DFT-r2SCAN predicts that CuLiNaBr3 (space group P2_1/m) has a m*_DOS (electrons) of 0.42 m_e, an effective conduction band density of states (300 K) of 6.9e+18 cm^-3, an energy separation to the next conduction band of 1.90 eV, an effective hole mass of 3.6 m_e, a m_dh* of 7.2 m_e and an effective density of states in the valence band at 300 K of 4.8e+20 cm^-3.